crystal  symmetry  system  functional  remark  result  observed
gallium(III) nitride  -  temperature: 300  DFT-HSE06  -  lattice thermal conductivity (LTC) along the highest-LTC direction, HSE06-BTE, 300 K 236.66 W m⁻¹ K⁻¹; average isotopically pure lattice thermal conductivity at room temperature (BTE, HSE06) 318.69 W m⁻¹ K⁻¹; Γ_4ph/Γ_total of heat-carrying modes (300 K, BTE, HSE06) 5.5 %; HSE06 BTE mean free path Λ50 at 50% thermal conductivity accumulation at room temperature 353.7 nm; BTE-calculated a-axis lattice thermal conductivity κL at room temperature at the HSE06 level 236.66 W m⁻¹ K⁻¹; phononic thermal conductivity κph parallel to the crystallographic b axis at room temperature from the BTE at the HSE06 level 236.66 W m⁻¹ K⁻¹  thermal conductivity 2 W/(cm K) (single crystal, 1e+18 carriers per cm³, in the basal plane, 298 K, n-type, laser flash)
W4SiO12  C2/c  temperature: 300  DFT-HSE06  without scattering by spins, k-mesh untested  lattice thermal conductivity (LTC) along the highest-LTC direction, HSE06-BTE, 300 K 2.51 W m⁻¹ K⁻¹; average isotopically pure lattice thermal conductivity at room temperature (BTE, HSE06) 2.38 W m⁻¹ K⁻¹; BTE-calculated a-axis lattice thermal conductivity κL at room temperature at the HSE06 level 2.44 W m⁻¹ K⁻¹; phononic thermal conductivity κph parallel to the crystallographic b axis at room temperature from the BTE at the HSE06 level 2.42 W m⁻¹ K⁻¹; lattice thermal conductivity along the c axis at room temperature (BTE, HSE06) 2.19 W m⁻¹ K⁻¹  -